crystal, space group, method, bulk modulus [GPa]
ordered Cd₀.₇₅Zn₀.₂₅Te, "P4̄3m, no. 215", r2SCAN+rVV10, 45
SrMgIr₂Ga₂, "P3̄m1, no. 164", r²SCAN, 88
K₂ZnBr₄ (potassium tetrabromozincate), "P2₁, no. 4", r2SCAN+rVV10, 14
Sr₃Ni₄Sn₄, "I4̄3m, no. 217", r²SCAN, 70
PtIrTe₄, "P2/m, no. 10", r2SCAN+rVV10, 61
HfNbIr6, P4/mmm, r²SCAN, 320
VFe₂Al₅, "I4/mmm, no. 139", r²SCAN, 134
MnGaO3, Cmcm, r2SCAN+U, 185
MgTiZn₆, "P4/mmm, no. 123", r²SCAN, 88
VAu₃, "P4/nmm, no. 129", r²SCAN, 133
Ca2Pd3AuIn2, P3m1, r²SCAN, 78
Ta₂CoNiIr₂Zn₂, "P4̄m2, no. 115", r²SCAN, 232
BaPdTe, P-6m2, r2SCAN+rVV10, 58
Ba₈Sb₄OF₂, "I4/mmm, no. 139", r2SCAN+rVV10, 40
SrRhGa2, Cmcm, r²SCAN, 62
Mg₂Ag₃Zn, "Cmmm, no. 65", r²SCAN, 78